- amorphous InGaZnO4 cooled from the melt at 3 K/ps, O atom (bonded to 1 Ga and 3 Zn; 3.97 Å from the defect) at interstitial H (charge -1; as H on metal; nearest metals Zn at 1.8 Å, In at 1.9 Å, Zn at 2.5 Å, In at 3.4 Å and Zn at 3.5 Å): HSE06 on r2SCAN geometries (remark: such values missed their lab check; a learned potential made the glass; usually not the lowest form at this charge; includes a lasting rearrangement of the glass) C_Q(¹⁷O) 2.26 MHz